First-principles data

formula & symmetry & case & functional & remark & result \\
\hline
hydroxylated α-quartz SiO2(10-10) with 7.6 vicinal silanols nm⁻² & - & etch step (*O)SiF3 + HF(g) → *OH + SiF4(g) (HF breaking the last Si-O back bond, with a neighbouring group of the surface as the proton's relay; once the site has reacted with 2 HF), supercell cross-section 1.31 nm² & r2SCAN+rVV10 & other bonds change too & theoretical electronic band gap of the thin slab model at the end of the step, including surface states, with any evolved gas removed 6.26 eV \\
monoclinic HfO2, space group P21/c, doped with chromium (12.5% of cation sites) and containing 3.12% compensating oxygen vacancies & - & fully relaxed, single Hf28Cr4O62 SQS & r2SCAN+rVV10 & not checked against measurements & energy referenced to the polar Pca21 structure -49.8 meV per formula unit \\
the reaction Rh(acac)(cod)* + O* → Rh(cod)* + CH3C(O)2CHC(CH3)O* on Rh(211) & - & acac: acetylacetonate, cod: 1,5-cyclooctadiene & r2SCAN+rVV10//rev-vdW-DF2 & this method puts whole depositions too far uphill; the slab's lower magnetic state isn't used & ΔrE for separately adsorbed species -0.06 eV \\
hydroxylated monoclinic HfO2(-111) surface (2.3 terminal OH/nm², 2.3 bridging OH/nm²) & - & intact adsorbed Hf(NEt2)4, adsorbed at a surface density of 0.57 × 10¹⁴ per cm² & r2SCAN on r2SCAN+rVV10 geometries & at best metastable, as a reacted form is lower & ΔE_vac relative to the adsorbate-free surface -0.16 eV \\
attack of aqueous HF on SiH(SiH3)(OH)–H (molecular model of Si) with Si–H bond rupture & - & microsolvated by 3 extra waters, 1 mol/L etchant, associative route & PBE0-D3(BJ)/SMD//B3LYP-D4 & this method missed its lab check; the change with temperature is unreliable & log₁₀(k_TST/s⁻¹) per bond (80 °C, [etchant] = 1 M) 3.2 \\
2H-MoTe2 & P63/mmc & vanadium (V, which isn't a vacancy) on Mo's site, with the pure elements as reservoirs & HSE06 & a hybrid suits this metal reservoir poorly; not checked against measurements & formation energy with the Fermi level at midgap -0.37 eV; lowest-formation-energy charge state at midgap -1 e; E_form at the VBM (q = 0) -0.07 eV; E_form at the VBM (q = -1) 0.23 eV \\
the reaction Ir(C2H4)2(acac)* → Ir(CH3C(O)CC(CH3)O)(C2H4)2* + H* on Ir(211) precovered with 7.7 CO per nm² & - & 1.82 nm² cell, acac: acetylacetonate & RPBE//rev-vdW-DF2 & the reactant is unbound in this method, so this means little & intrinsic activation energy of the surface step, from the adsorbed reactant 1.42 eV \\
(01-12) surface of InF3 & - & reaction In* + 3 F* + 2 Hdmae(g) → In vacancy + InF(dmae)2(g) + 2 HF(g) (dmae = 2-dimethylaminoethoxide) at a top In atom (originally bonded to 6 F), 1.17 nm^2 surface supercell & rev-vdW-DF2//r2SCAN+rVV10 & r2SCAN+rVV10 missed its lab check on which materials etch & overall reaction energy, normalized per atom removed 3.12 eV \\
ligand-exchange intermediate for RhCl3(g) + Ga(CH3)3(g) → Rh(CH3)Cl2(g) + Ga(CH3)2Cl(g) & - & singlet spin state, old bonds retained alongside the new & ωB97X-D3(BJ) & - & r(Rh–Cl) of the scissile bond 2.26 Å; Rh–Cl Mayer BO (bond cleaved in the reaction) 0.87; r(Ga–C) of the scissile bond 2.17 Å; Ga–C Mayer BO (bond cleaved in the reaction) 0.48; rhodium–carbon distance for the bond that the reaction forms 2.22 Å; MBO of the Rh–C bond that forms in the reaction 0.63 \\
pre-reactive complex of the abstraction Al(CH3)2Cl + GeH3 → Al(CH3)2 + GeH3Cl in the gas phase & - & spin multiplicity 2 & ωB97X-D3(BJ) & - & r(Al–Cl) of the scissile bond 2.14 Å; Al–Cl Mayer BO (bond cleaved in the reaction) 1.06; germanium–chlorine distance for the bond that the reaction forms 3.46 Å; MBO of the Ge–Cl bond that forms in the reaction 0.06 \\
Co atom dissolved interstitially in amorphous HfAl2O5 & - & charge +2, Fermi level at the gap centre, ⟨lowest-energy site⟩ averaged over the simulation cells & r2SCAN & not checked against measurements; a learned potential made the glass & solution energy with bulk cobalt as the reference state 0.55 eV; solution energy relative to a free Co atom -4.08 eV \\
Bi/Au(111) (single adatom, B step, triangular microfacet) & - & - & RPBE & - & ΔE(terrace → step foot) -0.369 eV \\
single Pd adatom at a close-packed step of Ni(100) & - & - & transition-state theory on RPBE & the same calculation in r2SCAN+rVV10 missed its lab check on barriers; the prefactor is assumed, and may be tenfold off & kex,down per path (T = 25 °C) 0.0011 s⁻¹; kex,down per path (T = 100 °C) 1.4 s⁻¹; kex,down per path (T = 250 °C) 4600 s⁻¹; kex,down per path (T = 400 °C) 410000 s⁻¹ \\
gaseous TiCl3(dmae) & - & name: trichloro(2-dimethylaminoethoxo)titanium & binary-encounter-Bethe (BEB) theory on G0W0 levels//ωB97X-D3(BJ) & not checked against measurements & total EI cross section (100 eV) 28.2 Å²; total EI cross section (200 eV) 22.4 Å²; total EI cross section (500 eV) 13.2 Å²; total EI cross section (1000 eV) 7.97 Å² \\
Nb & Im-3m & freestanding 1.17-nm-thick (110)-oriented thin film, 5 layers of atoms, upper face decorated with ordered oxygen adatoms (6.4 nm⁻²), J ∥ [1-1-1], T = 300 K & PBEsol on rescaled r2SCAN geometries & not checked against measurements & width-normalized ballistic conductance 16.1 G₀/nm; conductance per unit cross-section in the ballistic limit 1.07 ×10¹⁵ S/m²; ballistic conductance per unit area relative to bulk 0.559; σ/σ_bulk in the constant relaxation time approximation with τ = τ_bulk 0.333; fraction of the adsorbate-free film's ballistic conductance along the same lattice direction 0.774 \\
bare (111) slab of bixbyite-phase In2O3 & - & Cl atom (bonded to 2 In of the surface) of reacted SiH2Cl2 (split into ClH2Si (on O) and Cl (on In)), adsorbed at a surface density of 0.56 × 10¹⁴ per cm² & HSE06 ΔSCF on r2SCAN+rVV10 geometries & not checked against measurements; other products may be lower & Cl 2p3/2 XPS chemical shift referenced to the Cl atom bonded to Si in the free SiH2Cl2 molecule -3.10 eV \\